Simulation summary

When Mo₂Fe₃KO₁₁ (P321) is calculated with r2SCAN+U, the energy gain of the lowest magnetic state found (collinear or noncollinear) over the trial's own order is 14.6 meV per magnetic atom, the noncollinear stabilization energy with the crystal structure held fixed is 18.7 meV per magnetic atom, the angle between the nearest non-collinear spins is 120 degrees, the stabilisation energy of non-collinear magnetic order with respect to the lowest-energy collinear order is 14.6 meV per magnetic atom, the energy gain of noncoplanar order over the lowest coplanar or collinear state is 0.0 meV per magnetic atom and the EFM − E_min (minimum over collinear and non-collinear orders) is 218 meV per magnetic atom.

We ran r2SCAN+rVV10 on NiAl₂P₂S₈ (C2/m) and found that its energy gain of the lowest magnetic state found (collinear or noncollinear) over the trial's own order is 0.0 meV per magnetic atom, its noncollinear stabilization energy with the crystal structure held fixed is 0.0 meV per magnetic atom, its stabilisation energy of non-collinear magnetic order with respect to the lowest-energy collinear order is 0.0 meV per magnetic atom, its energy gain of noncoplanar order over the lowest coplanar or collinear state is 0.0 meV per magnetic atom, its EFM − E_min (minimum over collinear and non-collinear orders) is 28 meV per magnetic atom and its magnetisation with non-collinear order allowed is 0.00 T.

We ran r2SCAN+U on Sc₆CoCu₅O₁₃ (Amm2) and found that its energy gain of the lowest magnetic state found (collinear or noncollinear) over the trial's own order is 0.0 meV per magnetic atom, its noncollinear stabilization energy with the crystal structure held fixed is 0.0 meV per magnetic atom, its stabilisation energy of non-collinear magnetic order with respect to the lowest-energy collinear order is 0.0 meV per magnetic atom, its energy gain of noncoplanar order over the lowest coplanar or collinear state is 0.0 meV per magnetic atom, its EFM − E_min (minimum over collinear and non-collinear orders) is 251 meV per magnetic atom and its magnetisation with non-collinear order allowed is 0.00 T.

We ran DFT (r2SCAN) on FeAl3N4 (P3m1) and found that its energy gain of the lowest magnetic state found (collinear or noncollinear) over the trial's own order is 41.6 meV per magnetic atom, its noncollinear stabilization energy with the crystal structure held fixed is 58.5 meV per magnetic atom, its angle between the nearest non-collinear spins is 120 degrees, its stabilisation energy of non-collinear magnetic order with respect to the lowest-energy collinear order is 41.6 meV per magnetic atom, its energy gain of noncoplanar order over the lowest coplanar or collinear state is 0.0 meV per magnetic atom and its EFM − E_min (minimum over collinear and non-collinear orders) is 606 meV per magnetic atom.

When Na₂BaMnP₂O₈ (P3̄m1) is calculated with r2SCAN+U, the energy gain of the lowest magnetic state found (collinear or noncollinear) over the trial's own order is 0.0 meV per magnetic atom, the noncollinear stabilization energy with the crystal structure held fixed is 0.0 meV per magnetic atom, the stabilisation energy of non-collinear magnetic order with respect to the lowest-energy collinear order is 0.0 meV per magnetic atom, the energy gain of noncoplanar order over the lowest coplanar or collinear state is 0.0 meV per magnetic atom, the EFM − E_min (minimum over collinear and non-collinear orders) is 2 meV per magnetic atom and the magnetisation with non-collinear order allowed is 0.00 T.

When Ru₄TiZrCr₂Sr₂Ba₄K₂O₂₄ (C2/m) is calculated with DFT (r2SCAN), the energy gain of the lowest magnetic state found (collinear or noncollinear) over the trial's own order is 5.4 meV per magnetic atom, the noncollinear stabilization energy with the crystal structure held fixed is 10.1 meV per magnetic atom, the angle between the nearest non-collinear spins is 161 degrees, the stabilisation energy of non-collinear magnetic order with respect to the lowest-energy collinear order is 5.4 meV per magnetic atom, the energy gain of noncoplanar order over the lowest coplanar or collinear state is 0.0 meV per magnetic atom and the EFM − E_min (minimum over collinear and non-collinear orders) is 235 meV per magnetic atom.

When RhFe₃O₆ (Cm) is calculated with r2SCAN+U, the energy gain of the lowest magnetic state found (collinear or noncollinear) over the trial's own order is 3.7 meV per magnetic atom, the noncollinear stabilization energy with the crystal structure held fixed is 8.0 meV per magnetic atom, the angle between the nearest non-collinear spins is 144 degrees, the stabilisation energy of non-collinear magnetic order with respect to the lowest-energy collinear order is 3.7 meV per magnetic atom, the energy gain of noncoplanar order over the lowest coplanar or collinear state is 0.0 meV per magnetic atom and the EFM − E_min (minimum over collinear and non-collinear orders) is 202 meV per magnetic atom.

We ran r2SCAN+U on Mg₂CuO₃ (Immm) and found that its energy gain of the lowest magnetic state found (collinear or noncollinear) over the trial's own order is 0.0 meV per magnetic atom, its noncollinear stabilization energy with the crystal structure held fixed is 0.0 meV per magnetic atom, its stabilisation energy of non-collinear magnetic order with respect to the lowest-energy collinear order is 0.0 meV per magnetic atom, its energy gain of noncoplanar order over the lowest coplanar or collinear state is 0.0 meV per magnetic atom, its EFM − E_min (minimum over collinear and non-collinear orders) is 113 meV per magnetic atom and its magnetisation with non-collinear order allowed is 0.00 T.

We ran r2SCAN+U on Mn₃Na₃Si₂O₁₀ (Pm) and found that its energy gain of the lowest magnetic state found (collinear or noncollinear) over the trial's own order is 6.9 meV per magnetic atom, its noncollinear stabilization energy with the crystal structure held fixed is 0.6 meV per magnetic atom, its angle between the nearest non-collinear spins is 121 degrees, its stabilisation energy of non-collinear magnetic order with respect to the lowest-energy collinear order is 6.9 meV per magnetic atom, its energy gain of noncoplanar order over the lowest coplanar or collinear state is 0.0 meV per magnetic atom and its EFM − E_min (minimum over collinear and non-collinear orders) is 151 meV per magnetic atom.

When FeAgF₅ (C2/c) is calculated with r2SCAN+U, the energy gain of the lowest magnetic state found (collinear or noncollinear) over the trial's own order is 0.0 meV per magnetic atom, the noncollinear stabilization energy with the crystal structure held fixed is 0.0 meV per magnetic atom, the stabilisation energy of non-collinear magnetic order with respect to the lowest-energy collinear order is 0.0 meV per magnetic atom, the energy gain of noncoplanar order over the lowest coplanar or collinear state is 0.0 meV per magnetic atom, the EFM − E_min (minimum over collinear and non-collinear orders) is 134 meV per magnetic atom and the magnetisation with non-collinear order allowed is 0.00 T.

When Na4CrOsW2O12 (P-1) is calculated with r2SCAN+U, the energy gain of the lowest magnetic state found (collinear or noncollinear) over the trial's own order is 6.6 meV per magnetic atom, the noncollinear stabilization energy with the crystal structure held fixed is 5.7 meV per magnetic atom, the angle between the nearest non-collinear spins is 33 degrees, the stabilisation energy of non-collinear magnetic order with respect to the lowest-energy collinear order is 6.6 meV per magnetic atom, the energy gain of noncoplanar order over the lowest coplanar or collinear state is 0.0 meV per magnetic atom and the EFM − E_min (minimum over collinear and non-collinear orders) is 101 meV per magnetic atom.

We ran r2SCAN+U on Fe4Ge3O12 (P1) and found that its energy gain of the lowest magnetic state found (collinear or noncollinear) over the trial's own order is 25.4 meV per magnetic atom, its noncollinear stabilization energy with the crystal structure held fixed is 0.0 meV per magnetic atom, its stabilisation energy of non-collinear magnetic order with respect to the lowest-energy collinear order is 0.0 meV per magnetic atom, its energy gain of noncoplanar order over the lowest coplanar or collinear state is 0.0 meV per magnetic atom, its EFM − E_min (minimum over collinear and non-collinear orders) is 166 meV per magnetic atom and its magnetisation with non-collinear order allowed is 0.00 T.

When Mn₃CuNaSe₄ (P4̄3m) is calculated with DFT (r2SCAN), the energy gain of the lowest magnetic state found (collinear or noncollinear) over the trial's own order is 10.7 meV per magnetic atom, the noncollinear stabilization energy with the crystal structure held fixed is 10.5 meV per magnetic atom, the angle between the nearest non-collinear spins is 120 degrees, the stabilisation energy of non-collinear magnetic order with respect to the lowest-energy collinear order is 9.9 meV per magnetic atom, the energy gain of noncoplanar order over the lowest coplanar or collinear state is 0.0 meV per magnetic atom and the EFM − E_min (minimum over collinear and non-collinear orders) is 102 meV per magnetic atom.

We ran r2SCAN+U on Re₃Ti₅Sr₆Ba₂O₂₄ (P4/mmm) and found that its energy gain of the lowest magnetic state found (collinear or noncollinear) over the trial's own order is 0.0 meV per magnetic atom, its noncollinear stabilization energy with the crystal structure held fixed is 0.0 meV per magnetic atom, its stabilisation energy of non-collinear magnetic order with respect to the lowest-energy collinear order is 0.0 meV per magnetic atom, its energy gain of noncoplanar order over the lowest coplanar or collinear state is 0.0 meV per magnetic atom, its EFM − E_min (minimum over collinear and non-collinear orders) is 347 meV per magnetic atom and its magnetisation with non-collinear order allowed is 0.00 T.

We ran DFT (r2SCAN) on Fe₃Ag₄LiF₁₄ (R3̄m) and found that its energy gain of the lowest magnetic state found (collinear or noncollinear) over the trial's own order is 8.8 meV per magnetic atom, its noncollinear stabilization energy with the crystal structure held fixed is 9.8 meV per magnetic atom, its angle between the nearest non-collinear spins is 120 degrees, its stabilisation energy of non-collinear magnetic order with respect to the lowest-energy collinear order is 8.8 meV per magnetic atom, its energy gain of noncoplanar order over the lowest coplanar or collinear state is 0.0 meV per magnetic atom and its EFM − E_min (minimum over collinear and non-collinear orders) is 72 meV per magnetic atom.

We ran DFT (r2SCAN) on RuTiLaO₆ (P312) and found that its energy gain of the lowest magnetic state found (collinear or noncollinear) over the trial's own order is 1.3 meV per magnetic atom, its noncollinear stabilization energy with the crystal structure held fixed is 0.0 meV per magnetic atom, its stabilisation energy of non-collinear magnetic order with respect to the lowest-energy collinear order is 0.0 meV per magnetic atom, its energy gain of noncoplanar order over the lowest coplanar or collinear state is 0.0 meV per magnetic atom, its EFM − E_min (minimum over collinear and non-collinear orders) is 9 meV per magnetic atom and its magnetisation with non-collinear order allowed is 0.00 T.

We ran DFT (r2SCAN) on IrTeO₆ (R3̄) and found that its energy gain of the lowest magnetic state found (collinear or noncollinear) over the trial's own order is 0.0 meV per magnetic atom, its noncollinear stabilization energy with the crystal structure held fixed is 0.0 meV per magnetic atom, its stabilisation energy of non-collinear magnetic order with respect to the lowest-energy collinear order is 0.0 meV per magnetic atom, its energy gain of noncoplanar order over the lowest coplanar or collinear state is 0.0 meV per magnetic atom, its EFM − E_min (minimum over collinear and non-collinear orders) is 74 meV per magnetic atom and its magnetisation with non-collinear order allowed is 0.00 T.

When PrCu3ScTc3O12 (R-3) is calculated with r2SCAN+U+rVV10, the energy gain of the lowest magnetic state found (collinear or noncollinear) over the trial's own order is 7.1 meV per magnetic atom, the noncollinear stabilization energy with the crystal structure held fixed is 5.9 meV per magnetic atom, the angle between the nearest non-collinear spins is 137 degrees, the stabilisation energy of non-collinear magnetic order with respect to the lowest-energy collinear order is 7.1 meV per magnetic atom, the energy gain of noncoplanar order over the lowest coplanar or collinear state is 0.0 meV per magnetic atom and the EFM − E_min (minimum over collinear and non-collinear orders) is 178 meV per magnetic atom.

When Fe3Sc2GaO9 (P-3c1) is calculated with r2SCAN+U, the energy gain of the lowest magnetic state found (collinear or noncollinear) over the trial's own order is 15.5 meV per magnetic atom, the noncollinear stabilization energy with the crystal structure held fixed is 19.6 meV per magnetic atom, the angle between the nearest non-collinear spins is 120 degrees, the stabilisation energy of non-collinear magnetic order with respect to the lowest-energy collinear order is 15.5 meV per magnetic atom, the energy gain of noncoplanar order over the lowest coplanar or collinear state is 0.0 meV per magnetic atom and the EFM − E_min (minimum over collinear and non-collinear orders) is 222 meV per magnetic atom.

When Fe3GaN4 (I-42m) is calculated with DFT (r2SCAN), the energy gain of the lowest magnetic state found (collinear or noncollinear) over the trial's own order is 49.1 meV per magnetic atom, the noncollinear stabilization energy with the crystal structure held fixed is 68.9 meV per magnetic atom, the angle between the nearest non-collinear spins is 119 degrees, the stabilisation energy of non-collinear magnetic order with respect to the lowest-energy collinear order is 48.8 meV per magnetic atom, the energy gain of noncoplanar order over the lowest coplanar or collinear state is 0.0 meV per magnetic atom and the magnetisation with non-collinear order allowed is 0.00 T.

When cupric oxide (P4₂/m) is calculated with r2SCAN+U, the energy gain of the lowest magnetic state found (collinear or noncollinear) over the trial's own order is 1.6 meV per magnetic atom, the noncollinear stabilization energy with the crystal structure held fixed is 0.0 meV per magnetic atom, the stabilisation energy of non-collinear magnetic order with respect to the lowest-energy collinear order is 0.0 meV per magnetic atom, the energy gain of noncoplanar order over the lowest coplanar or collinear state is 0.0 meV per magnetic atom, the EFM − E_min (minimum over collinear and non-collinear orders) is 36 meV per magnetic atom and the magnetisation with non-collinear order allowed is 0.00 T.

We ran DFT (r2SCAN) on Mg2Ru2O7 (I4122) and found that its energy gain of the lowest magnetic state found (collinear or noncollinear) over the trial's own order is 0.0 meV per magnetic atom, its noncollinear stabilization energy with the crystal structure held fixed is 0.0 meV per magnetic atom, its stabilisation energy of non-collinear magnetic order with respect to the lowest-energy collinear order is 0.0 meV per magnetic atom, its energy gain of noncoplanar order over the lowest coplanar or collinear state is 0.0 meV per magnetic atom, its EFM − E_min (minimum over collinear and non-collinear orders) is 166 meV per magnetic atom and its magnetisation with non-collinear order allowed is 0.00 T.

When Fe6Ta4O19 (P-31m) is calculated with DFT (r2SCAN), the energy gain of the lowest magnetic state found (collinear or noncollinear) over the trial's own order is 21.3 meV per magnetic atom, the noncollinear stabilization energy with the crystal structure held fixed is 25.8 meV per magnetic atom, the angle between the nearest non-collinear spins is 120 degrees, the stabilisation energy of non-collinear magnetic order with respect to the lowest-energy collinear order is 18.2 meV per magnetic atom, the energy gain of noncoplanar order over the lowest coplanar or collinear state is 0.0 meV per magnetic atom and the EFM − E_min (minimum over collinear and non-collinear orders) is 331 meV per magnetic atom.

We ran DFT (r2SCAN) on IrCaBa₂O₆ (Fm3̄m) and found that its energy gain of the lowest magnetic state found (collinear or noncollinear) over the trial's own order is 0.0 meV per magnetic atom, its noncollinear stabilization energy with the crystal structure held fixed is 0.0 meV per magnetic atom, its stabilisation energy of non-collinear magnetic order with respect to the lowest-energy collinear order is 0.0 meV per magnetic atom, its energy gain of noncoplanar order over the lowest coplanar or collinear state is 0.0 meV per magnetic atom, its EFM − E_min (minimum over collinear and non-collinear orders) is 60 meV per magnetic atom and its magnetisation with non-collinear order allowed is 0.00 T.

When MgFe3AlZrO9 (P3c1) is calculated with DFT (r2SCAN), the energy gain of the lowest magnetic state found (collinear or noncollinear) over the trial's own order is 15.8 meV per magnetic atom, the noncollinear stabilization energy with the crystal structure held fixed is 25.3 meV per magnetic atom, the angle between the nearest non-collinear spins is 120 degrees, the stabilisation energy of non-collinear magnetic order with respect to the lowest-energy collinear order is 15.8 meV per magnetic atom, the energy gain of noncoplanar order over the lowest coplanar or collinear state is 0.0 meV per magnetic atom and the EFM − E_min (minimum over collinear and non-collinear orders) is 349 meV per magnetic atom.

When V₁₀Ti₃O₁₆ (R3̄m) is calculated with r2SCAN+U, the energy gain of the lowest magnetic state found (collinear or noncollinear) over the trial's own order is 5.9 meV per magnetic atom, the noncollinear stabilization energy with the crystal structure held fixed is 13.6 meV per magnetic atom, the angle between the nearest non-collinear spins is 123 degrees, the stabilisation energy of non-collinear magnetic order with respect to the lowest-energy collinear order is 5.9 meV per magnetic atom, the energy gain of noncoplanar order over the lowest coplanar or collinear state is 2.5 meV per magnetic atom and the EFM − E_min (minimum over collinear and non-collinear orders) is 246 meV per magnetic atom.

We ran r2SCAN+U on Cu5FeAlRh5O13 (P3m1) and found that its energy gain of the lowest magnetic state found (collinear or noncollinear) over the trial's own order is 22.7 meV per magnetic atom, its noncollinear stabilization energy with the crystal structure held fixed is 27.2 meV per magnetic atom, its angle between the nearest non-collinear spins is 120 degrees, its stabilisation energy of non-collinear magnetic order with respect to the lowest-energy collinear order is 22.7 meV per magnetic atom, its energy gain of noncoplanar order over the lowest coplanar or collinear state is 0.0 meV per magnetic atom and its magnetisation with non-collinear order allowed is 0.00 T.

We ran r2SCAN+U on Mn3(AsO4)(OH)4 (Pnma) and found that its energy gain of the lowest magnetic state found (collinear or noncollinear) over the trial's own order is 0.0 meV per magnetic atom, its noncollinear stabilization energy with the crystal structure held fixed is 0.0 meV per magnetic atom, its stabilisation energy of non-collinear magnetic order with respect to the lowest-energy collinear order is 0.0 meV per magnetic atom, its energy gain of noncoplanar order over the lowest coplanar or collinear state is 0.0 meV per magnetic atom, its EFM − E_min (minimum over collinear and non-collinear orders) is 8 meV per magnetic atom and its magnetisation with non-collinear order allowed is 0.00 T.

When Mn₃C₆N₈S₃ (P6̄) is calculated with r2SCAN+rVV10, the energy gain of the lowest magnetic state found (collinear or noncollinear) over the trial's own order is 11.5 meV per magnetic atom, the noncollinear stabilization energy with the crystal structure held fixed is 12.7 meV per magnetic atom, the angle between the nearest non-collinear spins is 120 degrees, the stabilisation energy of non-collinear magnetic order with respect to the lowest-energy collinear order is 11.5 meV per magnetic atom, the energy gain of noncoplanar order over the lowest coplanar or collinear state is 0.0 meV per magnetic atom and the EFM − E_min (minimum over collinear and non-collinear orders) is 131 meV per magnetic atom.

When MnSrO₂ (P3m1) is calculated with r2SCAN+U, the energy gain of the lowest magnetic state found (collinear or noncollinear) over the trial's own order is 4.2 meV per magnetic atom, the noncollinear stabilization energy with the crystal structure held fixed is 5.1 meV per magnetic atom, the angle between the nearest non-collinear spins is 120 degrees, the stabilisation energy of non-collinear magnetic order with respect to the lowest-energy collinear order is 4.2 meV per magnetic atom, the energy gain of noncoplanar order over the lowest coplanar or collinear state is 0.0 meV per magnetic atom and the EFM − E_min (minimum over collinear and non-collinear orders) is 47 meV per magnetic atom.

We ran r2SCAN+rVV10 on RuBiO₄ (C2) and found that its energy gain of the lowest magnetic state found (collinear or noncollinear) over the trial's own order is 0.0 meV per magnetic atom, its noncollinear stabilization energy with the crystal structure held fixed is 0.0 meV per magnetic atom, its stabilisation energy of non-collinear magnetic order with respect to the lowest-energy collinear order is 0.0 meV per magnetic atom, its energy gain of noncoplanar order over the lowest coplanar or collinear state is 0.0 meV per magnetic atom, its EFM − E_min (minimum over collinear and non-collinear orders) is 107 meV per magnetic atom and its magnetisation with non-collinear order allowed is 0.00 T.

When Fe₆La₄O₁₅ (Cm) is calculated with DFT (r2SCAN), the energy gain of the lowest magnetic state found (collinear or noncollinear) over the trial's own order is 14.5 meV per magnetic atom, the noncollinear stabilization energy with the crystal structure held fixed is 11.2 meV per magnetic atom, the angle between the nearest non-collinear spins is 120 degrees, the stabilisation energy of non-collinear magnetic order with respect to the lowest-energy collinear order is 14.5 meV per magnetic atom and the EFM − E_min (minimum over collinear and non-collinear orders) is 220 meV per magnetic atom.